According to hybrid DFT (HSE06), the (11-20) surface of Ba2PtAl (R3m) (4.4 Å film) has a work function φ of 2.43 eV.
According to DFT (r2SCAN), Ga2 Hf1(0 1 0) surface (Cmmm, no. 65) (12.7 Å film) has a work function φ of 3.95 eV.
At the MGGAC level, Al3 Hf3 Ir1 Si2(101̄0) surface (P6̄2m, no. 189) (17.0 Å film) shows a work function φ of 3.68 eV.
At the r2SCAN+D4+SOC level, Cl1 Cu1 I1(1 0 0) surface (P1̄, no. 2) (12.1 Å film) shows a work function φ of 6.10 eV.
At the MS0 level, Ag6 Al1(112̄0) surface (R3̄, no. 148) (7.6 Å film) shows a work function φ of 4.13 eV.
At the DFT (r2SCAN) level, Sn2 Ta1(0001) surface (P6₂22, no. 180) (12.3 Å film) shows a work function φ of 4.27 eV.
At the r2SCAN+SOC level, La1 Y4(101̄1) surface (R3̄m, no. 166) (9.2 Å film) shows a work function φ of 3.01 eV.
According to DFT-PBEsol, the (11-20) surface of BaPtZn (P-6m2) (4.4 Å film) has a work function φ of 2.74 eV.
According to r2SCAN+D3(BJ), the (110) surface of HfZr3NbN5 (I4mm) (6.8 Å film) has a work function φ of 2.19 eV.
At the HISS level, Rh3 Sc1(3 1 1) surface (Pm3̄m, no. 221) (7.0 Å film) shows a work function φ of 4.05 eV.
According to MS-PBEl, In1 Ru1 Zr1(1 1 0) surface (Cmcm, no. 63) (8.1 Å film) has a work function φ of 3.21 eV.
According to DFT-PBEsol, Pt3 Zn2(101̄1) surface (R3̄m, no. 166) (4.8 Å film) has a work function φ of 4.89 eV.